When a sheet of nickel selenide (biaxial strain ε∥ = +1%) is calculated with PBE+SOC, the WF is 4.50 eV.

We ran revPBE on a sheet of CrSe2 and found that its WF is 5.52 eV.

When a sheet of TaTeSe (cell parameters taken from MoTeSe) is calculated with HSE06 hybrid DFT (remark: doubtful: this k-mesh is coarse for a metal), the WF is 5.03 eV.

We ran HSE06 hybrid DFT on a sheet of SnMoS4 (remark: doubtful: this k-mesh is coarse for a metal) and found that its WF is 5.90 eV.

When a sheet of SnSeTe (cell parameters taken from MoSeTe) is calculated with DFT (PBE) (remark: doubtful), the WF is 5.41 eV.

When a sheet of WTaTe4 (biaxial strain ε∥ = +2%) is calculated with LDA+SOC, the WF is 5.11 eV.

When a sheet of ReMoS4 (biaxial strain ε∥ = +0.8%) is calculated with PW91+SOC, the WF is 4.57 eV.

We ran DFT (PBEsol) on a sheet of carbon (biaxial strain ε∥ = -0.8%) (remark: doubtful) and found that its WF is 4.24 eV.

When a sheet of GeBiGaTe4 is calculated with HSE06 hybrid DFT (remark: doubtful: this k-mesh is coarse for a metal), the WF is 5.08 eV.

When a sheet of InFeO2Cl2 is calculated with DFT (PBEsol) (remark: doubtful), the WF is 6.63 eV.

We ran DFT (PBE) on a sheet of SnVS2Se2 (remark: doubtful) and found that its WF is 5.53 eV.

We ran DFT (PBE) on a sheet of tantalum ditelluride (biaxial strain ε∥ = +3%) and found that its WF is 4.95 eV.

We ran DFT (PBE) on a sheet of TaHfSe4 and found that its WF is 4.87 eV.

We ran MS2 on a sheet of MoNbTe4 and found that its WF is 5.15 eV.

We ran DFT (PBEsol) on a sheet of InSbTe3 and found that its WF is 5.09 eV.

We ran HSE03 on a sheet of Cd2SeTe (remark: doubtful: this k-mesh is coarse for a metal) and found that its WF is 5.02 eV.